DD-PBE0 on HSE06 geometries predicts that Ga substituting for Mg paired with H in an interstitial position in MgO (magnesium oxide) (charge +1, spin 1/2, about C4v symmetry, nucleus: Mg with 6 O at 1.93 to 2.12 Å, 2.97 Å from the atom with the most spin) (remark: this charge is never the stable one) has a magnesium-25 quadrupole coupling constant eQV_zz/h of -6.80 MHz and a ∫(ρ↑ − ρ↓) dV over the atom's Voronoi cell of 0.013 electrons.